We ran PBE on AlInSc2O6 (Cm, #8) and found that its me* is 0.41 m_0.

When Bi4Sb4S6Te5Se (Pm, #6) is calculated with PBE+D3(BJ), the me* is 0.19 m_0.

We ran LDA on CdMgGa2In2O8 (Cm, #8) and found that its me* is 0.21 m_0.

We ran PBEsol on SiSbAsO7 (P63, #173) and found that its me* is 0.48 m_0.

We ran LDA on ScCu2InO4 (P-3m1) and found that its me* is 0.51 m_0.

We ran r2SCAN on ordered Si0.5Ge2.5N4 (I-4, #82) and found that its me* is 0.24 m_0.

We ran optB88-vdW on Ti2Hf2N4Br3Cl (Pm, #6) (remark: doubtful) and found that its me* is 0.52 m_0.

When ScLa2FeO6 (R-3) is calculated with LDA (remark: not the ground state; doubtful), the me* is 1.61 m_0.